Computed values

1. CsAlTe2 (space group I-42d): r2SCAN+rVV10 density 4.43 g/cm³, energy above competing phases 53 meV/atom, cohesive energy 3.32 eV/atom